DFT results

## amorphous mixed oxide of indium, gallium and zinc in the atomic proportions 1:2:1, O atom (neighbours Ga at 1.83 Å (which has 4 O), Zn at 1.99 Å (4 O), In at 2.13 Å (5 O)), defect-free, quenched sample 2, rearranged to a lower form, 1 eV broadening, energy scale calibrated to ZnO's measured peak
r2SCAN with half a core hole results
remark: such values missed their lab check; a learned potential made the glass
photon energy at which the O K-edge absorption cross section first reaches 0.25 Mb: 531.77 eV
centre of gravity of the oxygen K-edge X-ray absorption spectrum over 528–548 eV: 538.69 eV
energy of the absorption maximum in the single-peaked O K-edge spectrum: 537.7 eV

## low-density amorphous structure of InGaZnO4 at 5.24 grams per cubic centimetre, hydroxyl's O at interstitial H (charge +1)
LAK with a full core hole on r2SCAN geometries results
remark: such values missed their lab check; a learned potential made the glass; some sites aren't minima in HSE06; some sites include a lasting rearrangement of the glass
mean E_onset at the O K edge (3 sites bonded to 1 In + 1 Ga, threshold 0.25 Mb, broadening 1 eV, calibrated to expt. ZnO peak): 533.32 eV
mean E_onset at the O K edge (3 sites bonded to 1 In + 2 Zn, threshold 0.25 Mb, broadening 1 eV, calibrated to expt. ZnO peak): 533.39 eV
O K-edge XAS centroid (528–548 eV, 1 eV broadening, calibrated to the measured ZnO peak, averaged over 16 sites): 539.24 eV
centre of gravity of the oxygen K-edge X-ray absorption from 528 to 548 eV, with 1 eV broadening and the energy scale set by the measured ZnO peak, smallest of 16 site values: 538.86 eV
O K-edge NEXAFS centroid position over 528–548 eV, highest among 16 sites, after broadening by 1 eV and aligning to the peak measured for ZnO: 539.74 eV
1-sigma spread of the intensity-weighted mean energy of the O K-edge absorption over 16 sites: 0.26 eV

## amorphous mixed oxide of indium, gallium and zinc in the atomic proportions 5:1:3, O atom (neighbours Zn at 1.96 Å (which has 4 O), Zn at 2.09 Å (5 O), In at 2.16 Å (6 O), In at 2.18 Å (6 O)), defect-free, quenched sample 1, 1 eV broadening, energy scale calibrated to ZnO's measured peak
LAK with a full core hole on r2SCAN geometries results
remark: such values missed their lab check; a learned potential made the glass
photon energy at which the O K-edge absorption cross section first reaches 0.25 Mb: 531.93 eV
centre of gravity of the oxygen K-edge X-ray absorption spectrum over 528–548 eV: 538.26 eV
location of the 1st of 2 maxima in the O K-edge absorption cross-section: 533.7 eV
photon energy of O K-edge absorption peak 2 of 2: 538.3 eV

## amorphous mixed oxide of indium, gallium and zinc in the atomic proportions 1:1:4, mean spectrum of 8 random O atoms, defect-free, quenched sample 1, 1 eV broadening, energy scale calibrated to ZnO's measured peak
r2SCAN with a full core hole results
remark: such values missed their lab check; a learned potential made the glass
photon energy at which the O K-edge absorption cross section first reaches 0.25 Mb: 531.88 eV
centre of gravity of the oxygen K-edge X-ray absorption spectrum over 528–548 eV: 538.61 eV
energy of the absorption maximum in the single-peaked O K-edge spectrum: 535.6 eV

## amorphous In-Ga oxide (In:Ga = 1:1), O atom (neighbours Ga at 1.90 Å (which has 5 O), Ga at 2.01 Å (5 O), Ga at 2.07 Å (5 O), In at 2.26 Å (6 O)), defect-free, quenched sample 1, 1 eV broadening, energy scale calibrated to ZnO's measured peak
r2SCAN with a full core hole results
remark: such values missed their lab check; a learned potential made the glass
photon energy at which the O K-edge absorption cross section first reaches 0.25 Mb: 532.47 eV
centre of gravity of the oxygen K-edge X-ray absorption spectrum over 528–548 eV: 538.90 eV
location of the 1st of 5 maxima in the O K-edge absorption cross-section: 534.5 eV
photon energy of O K-edge absorption peak 2 of 5: 536.5 eV
energy position of peak 3 of 5 in the O K-edge absorption spectrum: 538.9 eV
oxygen K-edge absorption peak energy (4th of 5 peaks): 540.7 eV

## amorphous mixed oxide of indium, gallium and zinc in the atomic proportions 1:3:2, O atom (neighbours Ga at 1.82 Å (which has 4 O), Ga at 1.87 Å (5 O), Zn at 2.01 Å (5 O); 3.31 Å from the defect) at an O vacancy (charge +2; the missing O was bonded to 1 In, 1 Ga and 1 Zn; nearest metals In at 2.4 Å, Zn at 2.4 Å, Ga at 3.2 Å, Ga at 3.3 Å and In at 3.4 Å), 1 eV broadening, energy scale calibrated to ZnO's measured peak
r2SCAN with a full core hole results
remark: such values missed their lab check; a learned potential made the glass; includes a lasting rearrangement of the glass
photon energy at which the O K-edge absorption cross section first reaches 0.25 Mb: 532.26 eV
centre of gravity of the oxygen K-edge X-ray absorption spectrum over 528–548 eV: 538.88 eV
location of the 1st of 3 maxima in the O K-edge absorption cross-section: 534.1 eV
photon energy of O K-edge absorption peak 2 of 3: 537.1 eV
energy position of peak 3 of 3 in the O K-edge absorption spectrum: 540.2 eV

## amorphous In-Ga-Zn oxide (In:Ga:Zn = 5:1:6), O atom (neighbours Zn at 1.99 Å (which has 4 O), In at 2.12 Å (5 O), In at 2.16 Å (5 O)), defect-free, quenched sample 2, 1 eV broadening, energy scale calibrated to ZnO's measured peak
r2SCAN with a full core hole results
remark: such values missed their lab check; a learned potential made the glass
photon energy at which the O K-edge absorption cross section first reaches 0.25 Mb: 531.04 eV
centre of gravity of the oxygen K-edge X-ray absorption spectrum over 528–548 eV: 538.23 eV
location of the 1st of 4 maxima in the O K-edge absorption cross-section: 532.7 eV
photon energy of O K-edge absorption peak 2 of 4: 534.9 eV
energy position of peak 3 of 4 in the O K-edge absorption spectrum: 539.0 eV
oxygen K-edge absorption peak energy (4th of 4 peaks): 542.1 eV

## amorphous mixed oxide of indium, gallium and zinc in the atomic proportions 10:1:1, O atom (neighbours In at 2.13 Å (which has 5 O), In at 2.14 Å (5 O), In at 2.16 Å (5 O), In at 2.22 Å (6 O)), defect-free, quenched sample 3, rearranged to a lower form, 1 eV broadening, energy scale calibrated to ZnO's measured peak
r2SCAN with half a core hole results
remark: such values missed their lab check; a learned potential made the glass
photon energy at which the O K-edge absorption cross section first reaches 0.25 Mb: 531.28 eV
centre of gravity of the oxygen K-edge X-ray absorption spectrum over 528–548 eV: 538.79 eV
location of the 1st of 4 maxima in the O K-edge absorption cross-section: 533.3 eV
photon energy of O K-edge absorption peak 2 of 4: 536.0 eV
energy position of peak 3 of 4 in the O K-edge absorption spectrum: 539.7 eV
oxygen K-edge absorption peak energy (4th of 4 peaks): 545.8 eV

## amorphous mixed oxide of indium, gallium and zinc in the atomic proportions 1:1:2, O atom (neighbours Zn at 2.00 Å (which has 4 O), In at 2.17 Å (5 O), In at 2.27 Å (5 O), In at 2.28 Å (5 O); 2.82 Å from the defect) at an O vacancy (charge +2; the missing O was bonded to 1 In, 1 Ga and 2 Zn; nearest metals Zn at 1.8 Å, In at 2.3 Å, Zn at 2.5 Å, Zn at 3.0 Å and Ga at 3.1 Å), 1 eV broadening, energy scale calibrated to ZnO's measured peak
LAK with a full core hole on r2SCAN geometries results
remark: such values missed their lab check; a learned potential made the glass; includes a lasting rearrangement of the glass
photon energy at which the O K-edge absorption cross section first reaches 0.25 Mb: 531.22 eV
centre of gravity of the oxygen K-edge X-ray absorption spectrum over 528–548 eV: 538.08 eV
location of the 1st of 3 maxima in the O K-edge absorption cross-section: 532.4 eV
photon energy of O K-edge absorption peak 2 of 3: 534.4 eV
energy position of peak 3 of 3 in the O K-edge absorption spectrum: 537.0 eV

## amorphous indium gallium oxide with an atomic In:Ga ratio of 3:1, O atom (neighbours Ga at 1.94 Å (which has 6 O), In at 2.06 Å (6 O), In at 2.12 Å (6 O)), defect-free, quenched sample 4, 1 eV broadening, energy scale calibrated to ZnO's measured peak
r2SCAN with half a core hole results
remark: such values missed their lab check; a learned potential made the glass
photon energy at which the O K-edge absorption cross section first reaches 0.25 Mb: 531.38 eV
centre of gravity of the oxygen K-edge X-ray absorption spectrum over 528–548 eV: 538.81 eV
location of the 1st of 5 maxima in the O K-edge absorption cross-section: 533.6 eV
photon energy of O K-edge absorption peak 2 of 5: 535.1 eV
energy position of peak 3 of 5 in the O K-edge absorption spectrum: 537.9 eV
oxygen K-edge absorption peak energy (4th of 5 peaks): 540.2 eV

## amorphous Ga2O3, O atom (neighbours Ga at 1.87 Å (which has 4 O), Ga at 1.91 Å (4 O), Ga at 1.94 Å (4 O); 2.06 Å from the defect) at an O vacancy (charge +2; the missing O was bonded to 3 Ga; nearest metals Ga at 1.9 Å, Ga at 2.0 Å, Ga at 2.1 Å, Ga at 2.7 Å and Ga at 2.9 Å), 1 eV broadening, energy scale calibrated to ZnO's measured peak
LAK with a full core hole on r2SCAN geometries results
remark: such values missed their lab check; a learned potential made the glass
photon energy at which the O K-edge absorption cross section first reaches 0.25 Mb: 532.73 eV
centre of gravity of the oxygen K-edge X-ray absorption spectrum over 528–548 eV: 538.60 eV
location of the 1st of 2 maxima in the O K-edge absorption cross-section: 534.0 eV
photon energy of O K-edge absorption peak 2 of 2: 537.2 eV

## amorphous In2O3, O atom (neighbours In at 2.06 Å (which has 6 O), In at 2.06 Å (6 O), In at 2.10 Å (6 O)), defect-free, quenched sample 3, 1 eV broadening, energy scale calibrated to ZnO's measured peak
r2SCAN with half a core hole results
remark: such values missed their lab check; a learned potential made the glass
photon energy at which the O K-edge absorption cross section first reaches 0.25 Mb: 531.07 eV
centre of gravity of the oxygen K-edge X-ray absorption spectrum over 528–548 eV: 538.61 eV
location of the 1st of 2 maxima in the O K-edge absorption cross-section: 533.7 eV
photon energy of O K-edge absorption peak 2 of 2: 540.2 eV

## amorphous mixed oxide of indium, gallium and zinc in the atomic proportions 2:1:1, O atom (neighbours Ga at 1.87 Å (which has 5 O), In at 2.09 Å (4 O), In at 2.19 Å (5 O); 1.52 Å from the defect) at an O vacancy (charge +2; the missing O was bonded to 2 In, 1 Ga and 1 Zn; nearest metals In at 2.1 Å, Zn at 2.4 Å, Ga at 2.4 Å, In at 2.7 Å and In at 3.5 Å), 1 eV broadening, energy scale calibrated to ZnO's measured peak
r2SCAN with half a core hole results
remark: such values missed their lab check; a learned potential made the glass; the structure isn't a minimum in HSE06
photon energy at which the O K-edge absorption cross section first reaches 0.25 Mb: 531.61 eV
centre of gravity of the oxygen K-edge X-ray absorption spectrum over 528–548 eV: 538.76 eV
location of the 1st of 5 maxima in the O K-edge absorption cross-section: 534.5 eV
photon energy of O K-edge absorption peak 2 of 5: 536.8 eV
energy position of peak 3 of 5 in the O K-edge absorption spectrum: 539.1 eV
oxygen K-edge absorption peak energy (4th of 5 peaks): 544.1 eV

## amorphous mixed oxide of indium, gallium and zinc in the atomic proportions 4:2:3, O atom (neighbours In at 2.10 Å (which has 5 O), Zn at 2.13 Å (4 O), In at 2.13 Å (6 O), In at 2.17 Å (5 O)), defect-free, quenched sample 3, 1 eV broadening, energy scale calibrated to ZnO's measured peak
LAK with a full core hole on r2SCAN geometries results
remark: such values missed their lab check; a learned potential made the glass
photon energy at which the O K-edge absorption cross section first reaches 0.25 Mb: 531.60 eV
centre of gravity of the oxygen K-edge X-ray absorption spectrum over 528–548 eV: 538.47 eV
location of the 1st of 3 maxima in the O K-edge absorption cross-section: 534.0 eV
photon energy of O K-edge absorption peak 2 of 3: 538.7 eV
energy position of peak 3 of 3 in the O K-edge absorption spectrum: 542.9 eV

## amorphous mixed oxide of indium, gallium and zinc in the atomic proportions 3:1:1, O atom (neighbours Ga at 1.84 Å (which has 4 O), Zn at 1.97 Å (4 O), In at 2.21 Å (6 O)), defect-free, quenched sample 3, 1 eV broadening, energy scale calibrated to ZnO's measured peak
LAK with a full core hole on r2SCAN geometries results
remark: such values missed their lab check; a learned potential made the glass
photon energy at which the O K-edge absorption cross section first reaches 0.25 Mb: 531.84 eV
centre of gravity of the oxygen K-edge X-ray absorption spectrum over 528–548 eV: 538.59 eV
location of the 1st of 4 maxima in the O K-edge absorption cross-section: 533.8 eV
photon energy of O K-edge absorption peak 2 of 4: 536.7 eV
energy position of peak 3 of 4 in the O K-edge absorption spectrum: 538.3 eV
oxygen K-edge absorption peak energy (4th of 4 peaks): 541.9 eV

## amorphous mixed oxide of indium, gallium and zinc in the atomic proportions 1:3:6, O atom (of a hydroxyl; neighbours Zn at 2.00 Å (which has 4 O), Zn at 2.12 Å (5 O), Zn at 2.19 Å (5 O); H at 0.990 Å; 0.99 Å from the defect) at interstitial H (charge +1; as a hydroxyl; nearest metals Zn at 2.4 Å, Zn at 2.5 Å, Zn at 2.6 Å, Zn at 2.8 Å and Zn at 2.9 Å), 1 eV broadening, energy scale calibrated to ZnO's measured peak
LAK with a full core hole on r2SCAN geometries results
remark: such values missed their lab check; a learned potential made the glass; includes a lasting rearrangement of the glass
photon energy at which the O K-edge absorption cross section first reaches 0.25 Mb: 533.52 eV
centre of gravity of the oxygen K-edge X-ray absorption spectrum over 528–548 eV: 539.24 eV
location of the 1st of 2 maxima in the O K-edge absorption cross-section: 535.3 eV
photon energy of O K-edge absorption peak 2 of 2: 537.6 eV

## amorphous indium zinc oxide with an atomic In:Zn ratio of 1:1, O atom (neighbours Zn at 1.93 Å (which has 4 O), In at 2.08 Å (5 O), Zn at 2.12 Å (4 O), In at 2.24 Å (6 O); 2.93 Å from the defect) at an O vacancy (charge +2; the missing O was bonded to 1 In and 3 Zn; nearest metals Zn at 2.3 Å, Zn at 2.3 Å, Zn at 2.5 Å, In at 2.5 Å and Zn at 3.0 Å), 1 eV broadening, energy scale calibrated to ZnO's measured peak
r2SCAN with a full core hole results
remark: such values missed their lab check; a learned potential made the glass
photon energy at which the O K-edge absorption cross section first reaches 0.25 Mb: 531.39 eV
centre of gravity of the oxygen K-edge X-ray absorption spectrum over 528–548 eV: 538.61 eV
location of the 1st of 3 maxima in the O K-edge absorption cross-section: 534.4 eV
photon energy of O K-edge absorption peak 2 of 3: 537.6 eV
energy position of peak 3 of 3 in the O K-edge absorption spectrum: 541.4 eV